Compound & Space group & Functional & States at Fermi level with spin-orbit coupling [per eV per atom] \\
\hline
Sc$_{3}$Ni$_{2}$IrSn$_{3}$ intermetallic & P-62m & DFT-r2SCAN & 0.40 \\